We ran r2SCAN meta-GGA on mode I cleavage on (111) in STO (SrTiO3) [Pm-3m] (ideal cubic perovskite, cut sharing one atomic plane between the two sides, terminations O and SrO) (remark: not checked against measurements; in r2SCAN the structure is unstable, or nearly so, even before it's strained; this cut was chosen for its relaxed work, and a flat one may break fewer bonds) and found that its critical cleavage stress σ_c for rigid separation is 35.2 GPa and its separation δ at maximum traction is 0.6 Å. When cleavage on the (111) plane of LiF [Fm-3m] (cut between atomic planes 1.15 Å apart, with Li outermost on one side and F on the other) is calculated with PBEsol on rescaled r2SCAN geometries (remark: not checked against measurements; may be of another magnetic state), the maximum traction under rigid separation (estimated at the r2SCAN peak-traction opening) is 43.9 GPa. We ran r2SCAN meta-GGA on mode I cleavage on (110) in vanadium monocarbide (VC) [Fm-3m] (cleaved between atomic layers 1.47 Å apart, each surface terminated by both V and C) (remark: not checked against measurements; r2SCAN probably overstates the clean faces' magnetism) and found that its critical cleavage stress σ_c for rigid separation is 53.3 GPa and its separation δ at maximum traction is 0.53 Å.